## periclase (MgO), Co_{Mg}, charge +2, spin 1/2, about D3d symmetry, nucleus: Mg with 6 O at 2.07 to 2.13 Å, 2.99 Å from the atom with the most spin, mean of 12 alike
r²SCAN on HSE06 geometries results
remark: the isotropic part lacks core polarization
²⁵Mg Fermi contact term a_iso: -0.44 MHz
²⁵Mg axial hyperfine parameter b (A∥ = a + 2b): -0.23 MHz